| Formula | Symmetry | Theory | K0 [GPa] |
|---|---|---|---|
| Sc2Co21B6 | Fm-3m | r2SCAN | 197 |
| cesium tetrathiotungstate | Pnma, orthorhombic | r2SCAN+rVV10 | 17 |